[r2SCAN] AgZnF₄ [P4₂/m]: formation energy = -1.91 eV/atom
[r2SCAN] NiZnAl₂ [Fm3̄m]: density = 5.67 g/cm³, energy above competing phases = 199 meV/atom, cohesive energy = 3.53 eV/atom, states at Fermi level = 0.32 per eV per atom
[r2SCAN+rVV10] MgCdGeTe₄ [I4̄]: magnetic moment = 0.00 μB/atom
[HSE06] CaHf₃O₇ [Cmcm]: formation energy = -3.51 eV/atom
[r2SCAN] LaY₅NiCuGe₄ [P2/c] (remark: the magnetic order is undecided): magnetic moment = 0.09 μB/atom
[r2SCAN+rVV10] ZnNiF₆ [R3̄], (011̄2) face: semilocal ionisation energy = 10.20 eV, semilocal electron affinity = 8.29 eV
[r2SCAN+rVV10] InAl₄Sb₄As [R3m]: bulk modulus = 58 GPa
[HSE06] orthorhombic LaInO₃: calculated least direct gap = 4.40 eV
[r2SCAN+rVV10] Ni₂CrTh₄N₇ [Immm]: density = 10.60 g/cm³, energy above competing phases = 59 meV/atom, cohesive energy = 6.57 eV/atom, states at Fermi level = 0.30 per eV per atom
[r2SCAN] Fe₄Sb₅Te₃ [P1]: formation energy = 0.01 eV/atom
[r2SCAN+rVV10] MoCuCd6As16 [I222]: density = 5.95 g/cm³, energy above competing phases = 138 meV/atom, cohesive energy = 2.79 eV/atom
[HSE06] KBiO3 [R-3c]: calculated band gap = 2.67 eV [experiment: KBiO3 (phase not stated): band gap = 2.04 eV]
[r2SCAN] Ru₄Ta₅O₁₈ [P4₂/mnm]: volume = 11.2 Å³/atom
[HSE06, as a correction to r2SCAN+rVV10] CuIn₂Al₂F₁₅ [P1̄], (111̄) face (remark: a learned potential puts a cut that couldn't be used 0.09 J/m² lower): ionisation energy by HSE06 = 12.21 eV, electron affinity by HSE06 at the most stable face = 8.51 eV
[r2SCAN] CoRu₃As₈ [P2/m]: formation energy = -0.40 eV/atom
[r2SCAN+U] Rb₆MnW₂O₁₂ [C2/m]: density = 4.48 g/cm³, energy above competing phases = 10 meV/atom
[r2SCAN] PbSnO₃ [Imma]: density = 9.19 g/cm³, energy above competing phases = 65 meV/atom, cohesive energy = 4.49 eV/atom [experiment: PbSnO3 (phase not stated): density = 8.1 g/cm³]
[r2SCAN+rVV10] InAsO₄ [Cmcm]: density-of-states mass of the electrons = 0.30 mₑ, density-of-states mass of the holes = 2.29 mₑ, electrons' least distance to the next band, among the states near their edge = 3.12 eV, electron mass in the lightest direction = 0.28 mₑ, electron mass in the heaviest direction = 0.34 mₑ, distance from the electrons' edge to the other spin's = 0.00 eV
[HSE06] Hf₇WO₁₆ [P1]: calculated band gap = 2.96 eV
[HSE06] CdSnO₃ [Pnma]: magnetic moment = 0.00 μB/atom
[optB86b-vdW] orpiment (As₂S₃): magnetic moment = 0.00 μB/atom
[r2SCAN] O3-NaScO₂: calculated least direct gap = 5.25 eV
[r2SCAN] TiTa₃Ni₂ [Fmm2]: formation energy = -0.25 eV/atom
[r2SCAN] Y2W3O12 [R-3c]: bulk modulus = 49 GPa